Q: What does hybrid DFT (HSE06) give for Ta incorporated on the Al sublattice (TaAl) in alpha-aluminum fluoride (R-3c)?
A: The nearest-neighbour Ta–F distance, charge state +2 is 1.89 Å, the distance of the Ta atom from the lattice site, charge +2 is 0.00 Å, the nearest-neighbour Ta–F distance, charge state +1 is 1.94 Å, the distance of the Ta atom from the lattice site, charge +1 is 0.01 Å, the nearest-neighbour Ta–F distance, charge state 0 is 2.03 Å and the distance of the Ta atom from the lattice site, charge 0 is 0.00 Å.

Task: estimate the DD-RSH-CAM result for Ta incorporated on the Ca sublattice (TaCa) in cubic calcium fluoride (remark: this charge state isn't settled).
Answer: nearest-neighbour Ta–F distance, charge state -5 2.25 Å and distance of the Ta atom from the lattice site, charge -5 0.37 Å